hybrid DFT (HSE06) gives substitutional rhodium on the aluminum site in sapphire (aluminum(III) oxide) (M_tot = 1 μ_B at q = -3, M_tot = 0 μ_B at q = -4) (remark: one charge is never the lowest (negative U); an unsure charge correction; such energies were too low in their lab check) a vertical photoionization energy for electron emission from charge state -4 of 2.45 eV and a vertical PL energy, valence band hole captured by the defect at q = -4 of 5.66 eV. DD-r²SCAN gives substitutional arsenic on the nitrogen site in beta-trisilicon tetranitride (P63/m) (N sublattice position coordinated by 3 Si atoms, mean separation 1.74 Å, total spin magnetization 0 μB (charge state -2), 1 μB (charge state -3)) (remark: it has rearranged away from the named sites; one charge is never the lowest (negative U); such values missed their lab check) a vertical photoionization energy for electron emission from charge state -3 of 2.24 eV and a vertical PL energy, valence band hole captured by the defect at q = -3 of 4.71 eV. hybrid DFT (HSE06) predicts that Sn on Ga's site next to a vacancy of N in wurtzite GaN (P63mc) (net spin 1 μB at charge +1 and 0 μB at charge 0) (remark: such energies were too low in their lab check) has a vertical photoionization energy for electron emission from charge state 0 of 1.40 eV and a vertical PL energy, valence band hole captured by the defect at q = 0 of 1.82 eV. DFT (r2SCAN) gives substitutional bromine on the oxygen site in α-quartz silicon(IV) oxide (P3221) (M_tot = 1 μ_B at q = 0, M_tot = 0 μ_B at q = -1) (remark: such energies were too low in their lab check) a vertical photoionization energy for electron emission from charge state -1 of 4.21 eV and a vertical PL energy, valence band hole captured by the defect at q = -1 of 2.40 eV. hybrid DFT (HSE06) predicts that substitutional nitrogen on the oxygen site in indium gallium zinc oxide (P2/m) (cation-ordered structure, O site coordinated by 2 Ga + 2 Zn, average distance 1.99 Å, total magnetic moment 1 μB for q = +2 and 2 μB for q = +1, metastable configuration for q = +1) (remark: one charge is never the lowest (negative U); one charge would lose its carrier to a band; such energies were too low in their lab check) has a vertical photoionization energy for electron emission from charge state +1 of 0.92 eV and a vertical PL energy, valence band hole captured by the defect at q = +1 of 2.10 eV. hybrid DFT (HSE06) gives substitutional lanthanum on the hafnium site in monoclinic hafnium(IV) oxide (P21/c) (M_tot = 2 μ_B at q = +1, M_tot = 1 μ_B at q = 0) (remark: the same atoms are lower as another defect; the host also self-traps holes; such energies were too low in their lab check) an E_opt (vertical), hole photoionization to the valence band from charge +1 of 1.84 eV. DFT (r2SCAN) gives substitutional aluminum on the zirconium site in monoclinic zirconium(IV) oxide (M_tot = 2 μ_B at q = +1, M_tot = 1 μ_B at q = 0) (remark: the same atoms are lower as another defect; the host also self-traps holes; such energies were too low in their lab check) an E_opt (vertical), hole photoionization to the valence band from charge +1 of 0.77 eV. DD-r²SCAN gives a vacancy of Si next to interstitial Li in diamond cubic Si (Fd-3m) (net spin 2 μB at charge -1 and 1 μB at charge -2) (remark: the spin is unsure; such values missed their lab check) a vertical photoionization energy for electron emission from charge state -2 of 0.31 eV and a vertical PL energy, valence band hole captured by the defect at q = -2 of 0.84 eV. DD-r²SCAN gives a vacancy–hydrogen defect pair (v_{O}–H_{i}) in beta-gallium sesquioxide (C2/m) (4-coordinate O site, mean O–Ga bond length 2.01 Å, spin-only moments 0 μB (charge +3) and 1 μB (charge +2), charge +2 in a higher-lying local minimum) (remark: one charge is never the lowest (negative U); the pair isn't bound at some charges; such values missed their lab check) a vertical photoionization energy for electron emission from charge state +2 of 2.48 eV. hybrid DFT (HSE06) predicts that Ga on Hf's site in HfZrO4 (Pc) (net spin 2 μB at charge +1 and 1 μB at charge 0, in a metastable form at charge 0) (remark: the same atoms are lower as another defect; the host also self-traps holes; such energies were too low in their lab check) has an E_opt (vertical), hole photoionization to the valence band from charge +1 of 1.90 eV. DFT (r2SCAN) gives substitutional sulfur on the silicon site in 4H-carborundum (quasi-cubic (k) Si site, total magnetic moment 0 μB for q = 0 and 1 μB for q = -1, metastable configuration for q = 0) (remark: such energies were too low in their lab check) a vertical photoionization energy for electron emission from charge state -1 of 0.72 eV and a vertical PL energy, valence band hole captured by the defect at q = -1 of 1.89 eV. DFT (r2SCAN) predicts that the oxygen self-interstitial in bixbyite diindium trioxide (M_tot = 1 μ_B at q = -1, M_tot = 0 μ_B at q = -2) (remark: one charge is never the lowest (negative U); such energies were too low in their lab check) has a vertical photoionization energy for electron emission from charge state -2 of 1.00 eV. HISS predicts that substitutional yttrium on the lanthanum site in hexagonal lanthanum sesquioxide (P-3m1) (M_tot = 1 μ_B at q = +1, M_tot = 0 μ_B at q = 0) (remark: the host also self-traps holes; such values missed their lab check) has an E_opt (vertical), hole photoionization to the valence band from charge +1 of 2.11 eV. HISS gives a monovacancy in germanium (M_tot = 1 μ_B at q = -3, M_tot = 0 μ_B at q = -4) (remark: such values missed their lab check) a vertical photoionization energy for electron emission from charge state -4 of 0.21 eV, a vertical PL energy, valence band hole captured by the defect at q = -4 of 0.85 eV and an E_opt (vertical), hole photoionization to the valence band from charge -3 of 1.06 eV.